Computed values

crystal, space group, case, method, result
TaW2MoN4, P-3m1, -0.8% biaxial strain in the (0001) plane, r²SCAN, lattice parameter a 2.836 Å; c 11.64 Å; ρ 14.35 g/cc; mean nearest-neighbour distance 2.182 Å; minimum first-shell distance around N 2.168 Å; longest N–neighbour distance in the first coordination sphere 2.210 Å
Lu3Mn9Ni2, No. 71, -, GGA-PBE, lattice parameter a 3.996 Å; b 8.897 Å; c 11.64 Å